Simulation summary

1. isolated Ru adatom on Mo(110) with 25% Ni in the top layer: r2SCAN+rVV10 (remark: the added element's arrangement is assumed) shortest distance to an Mo atom at the most stable adsorption site 2.39 Å, height h at the preferred adsorption site, above the top atom of the clean surface 1.49 Å, net Bader charge at the lowest-energy adsorption site -0.53 e, unsigned Hirshfeld spin moment of the adatom in its ground-state adsorption site 0.57 μB